formula & space group & system & functional & remark & result \\
\hline
SnGe$_4$SeTe$_4$ & Cm, #8 & neutral germanium monovacancy (site 4 of 4), relative to the pure elements, supercell of 30 atoms & PET-MAD-S 1.6 (machine-learned potential) & doubtful: it includes the strain energy of another functional's geometry & E$_{form}$ 0.2 eV \\
In6Te3SeS2 & - & sheet & r²SCAN+D4 & doubtful: it includes the strain energy of another functional's geometry & mixing energy relative to isostructural In$_3$Se$_2$S and In$_3$Te$_2$S sheets -2.078 meV per atom \\
LaAlO3 & Imma & neutral H interstitial, 40-atom cell, from the pure elements & PBEsol & doubtful: it includes the strain energy of another functional's geometry & E$_{form}$ 3.2 eV \\
AlGaTe2 & - & Pb substituting for Ga in a sheet, 12.5% Pb & PBEsol+D3(BJ) & - & work function φ 4.1 eV \\